DFT results

ordered Sr₁.₅Ca₀.₅Pt₃Cu [R3m]
functional: r2SCAN+SOC
remark: doubtful: it includes the strain energy of another functional's geometry
mixing enthalpy with respect to R3̄m Ca₂Pt₃Cu and R3̄m Sr₂Pt₃Cu: 4.886 meV atom⁻¹